Computed values

According to PBEsol, CaPb2Bi2 [P-3m1] has an elastic stiffness constant C11 of 39.73 GPa, an elastic stiffness constant C12 of 40.74 GPa, an elastic stiffness constant C13 of 29.20 GPa, an elastic stiffness constant C33 of 41.99 GPa and an elastic stiffness constant C44 of 1.64 GPa. According to SevenNet-l3i5 (machine-learned potential), Mg3S2 [R32] (remark: doubtful: the cell is unstable against strain in DFT) has an elastic stiffness constant C11 of 39.13 GPa, an elastic stiffness constant C12 of 26.75 GPa, an elastic stiffness constant C13 of 24.61 GPa, an elastic stiffness constant C33 of 72.32 GPa and an elastic stiffness constant C44 of -29.78 GPa. According to PET-MAD-S 1.6 (machine-learned potential), ZrWN [P3m1] has an elastic stiffness constant C11 of 310.3 GPa, an elastic stiffness constant C12 of 151.3 GPa, an elastic stiffness constant C13 of 193.2 GPa, an elastic stiffness constant C33 of 365.1 GPa and an elastic stiffness constant C44 of -164.5 GPa. According to r2SCAN, PtCu2Al [Fm-3m] (remark: doubtful: the cell is unstable against strain in DFT) has an elastic stiffness constant C11 of 166.2 GPa, an elastic stiffness constant C12 of 189.4 GPa and an elastic stiffness constant C44 of 94.70 GPa. According to PET-MAD-S 1.6 (machine-learned potential), Ag2S [Pn-3m] has an elastic stiffness constant C11 of 44.08 GPa, an elastic stiffness constant C12 of 48.02 GPa and an elastic stiffness constant C44 of -2.64 GPa. At the PBEsol level, delta-TiH2 (remark: doubtful: the cell is unstable against strain in DFT) shows an elastic stiffness constant C11 of 129.8 GPa, an elastic stiffness constant C12 of 162.4 GPa and an elastic stiffness constant C44 of -14.56 GPa. According to PET-OMat-S (machine-learned potential), InBNAs [R3m] has an elastic stiffness constant C11 of 327.6 GPa, an elastic stiffness constant C12 of 138.3 GPa, an elastic stiffness constant C13 of 22.07 GPa, an elastic stiffness constant C33 of 167.8 GPa and an elastic stiffness constant C44 of -37.19 GPa. At the PBEsol level, ZrSiC2 [R3m] (remark: doubtful: the cell is unstable against strain in DFT) shows an elastic stiffness constant C11 of 283.5 GPa, an elastic stiffness constant C12 of 93.79 GPa, an elastic stiffness constant C13 of 96.72 GPa, an elastic stiffness constant C33 of 362.4 GPa and an elastic stiffness constant C44 of -18.51 GPa. According to PBEsol, Ca2ZnP2 [I4/mmm] has an elastic stiffness constant C11 of 92.55 GPa, an elastic stiffness constant C12 of 31.83 GPa, an elastic stiffness constant C13 of 9.27 GPa, an elastic stiffness constant C33 of 114.2 GPa and an elastic stiffness constant C44 of -2.71 GPa. At the PBEsol level, SrZn2Sb2 [P-3m1] (remark: doubtful: the cell is unstable against strain in DFT) shows an elastic stiffness constant C11 of 89.57 GPa, an elastic stiffness constant C12 of 33.56 GPa, an elastic stiffness constant C13 of 28.27 GPa, an elastic stiffness constant C33 of 73.72 GPa and an elastic stiffness constant C44 of -17.63 GPa. At the PET-OMAD-S (machine-learned potential) level, AuSn3 [Pm-3m] shows an elastic stiffness constant C11 of 60.64 GPa, an elastic stiffness constant C12 of 64.50 GPa and an elastic stiffness constant C44 of 12.52 GPa. According to PET-MAD-S 1.6 (machine-learned potential), BaPb2As2 [P-3m1] has an elastic stiffness constant C11 of 49.15 GPa, an elastic stiffness constant C12 of 49.59 GPa, an elastic stiffness constant C13 of 21.50 GPa, an elastic stiffness constant C33 of 50.85 GPa and an elastic stiffness constant C44 of 20.68 GPa.